First-principles data

At the HSE06 level, a copper substitutional on hafnium (Cu_Hf) in monoclinic hafnia (P2_1/c) (charge -2, spin 1/2, about C1 symmetry, nucleus: O with 1 Cu at 1.96 Å and 3 Hf at 2.12 to 2.23 Å, 1.96 Å from the atom with the most spin) shows a net p spin on the atom (in its PAW sphere) of 0.037 electrons.
According to HSE06, the silicon vacancy (V_Si) in α-quartz silicon dioxide (P3_221) (charge -1, spin 1/2, about C1 symmetry, nucleus: O with 1 Si at 1.64 Å, with the most spin) (remark: this charge is never the stable one) has a net p spin on the atom (in its PAW sphere) of 0.704 electrons.